First-principles data

Compound, Space group, Theory, Result
CuPb2, Fm-3m, PBEsol+D3, calculated band gap 0.0 eV
In3PSb2, Cm, GGA-PBEsol, volume 31 Å³ per atom